Formula  Space group  Functional  Total magnetic moment per atom [μB per atom]
Y10Pt5Bi  Aea2, #41  r2SCAN  0.04